First-principles data

Ga₇InSe₇S [P3m1] by LDA -> m_e* 0.11 m₀
hexagonal LiKSO₄ by PBE -> enthalpy of formation -1.9 eV per atom
GaAl6P7 [R3m], +1% uniaxial strain along [1-100] by revPBE -> volume per atom 21 A^3/atom
zirconium titanium silicide (ZrTi₃Si₄) [Pm], under biaxial strain of -2.4% in the (100) plane by PBE -> volume per atom 15 A^3/atom
tantalum niobium oxide (TaNbO₅) [Pmm2], +1% strain along [001], no Poisson relaxation by PBE -> mean nearest-neighbour distance 1.940 Å, shortest center-to-vertex distance in the O coordination polyhedron 1.906 Å, longest O–X distance (X = first-shell neighbor) 2.230 Å
scandium tin bismuth oxide (ScSn₂BiO₆) [Imm2], under biaxial strain of -4.5% in the (001) plane by PBE -> harmonic mean of the directional hole effective masses 1.216 m₀, strain energy per atom 33.53 meV/atom, direction-averaged in-plane stress σ_ip (positive for tension) -6.774 GPa
lithium cadmium hydride (LiCdH₂) [P4/mmm], pressurized to 2.5 GPa by vdW-DF-cx -> volume per atom 11 A^3/atom
SiSe₂ [I-42d] by r2SCAN0 -> calculated energy band gap 4.0 eV [experimental value: SiSe2 (phase not stated): band gap 2.4 eV]